Computed values

## triclinic CuMn2(PO4)2 in P-1, triclinic
hybrid DFT (HSE06) results
electronic permittivity: 3.05
refractive index: 1.75
birefringence: 0.128
reflectance below the gap: 0.074
electronic polarisability: 14.9 Å³ per formula unit

## tetragonal CaAl2Te4 in P4/nbm, tetragonal
r2SCAN+rVV10 results
vibrational free energy (50 K): 27 meV/atom
vibrational free energy (100 K): 21 meV/atom
vibrational free energy (200 K): -3 meV/atom
vibrational free energy (298 K): -39 meV/atom
vibrational free energy (600 K): -190 meV/atom
vibrational free energy (1000 K): -450 meV/atom

## CaAlH5 in P21/c, holes
r2SCAN with spin–orbit coupling results
Seebeck coefficient at 600 K (doping 1e+18 per cm³): 583 μV/K
Seebeck coefficient at 600 K (doping 1e+19 per cm³): 386 μV/K
Seebeck coefficient at 600 K (doping 1e+20 per cm³): 203 μV/K
Seebeck coefficient at 600 K (doping 1e+21 per cm³): 88 μV/K

## rhombohedral Sr3CdPtO6 in R-3c, rhombohedral, 300 K
DFT (r2SCAN) results
median free path (heat carriers): 28 nm
median speed (heat carriers): 2.7 km/s
median lifetime (heat carriers): 8.7 ps